Compound & Symmetry & Case & Functional & Formation enthalpy [eV] \\
\hline
cadmium monosulfide (CdS) & P1, #1 & V$_{Cd}^{×}$ (site 3 of 6), Cd-rich case, periodic cell with 36 atoms & PBEsol & 4.11 \\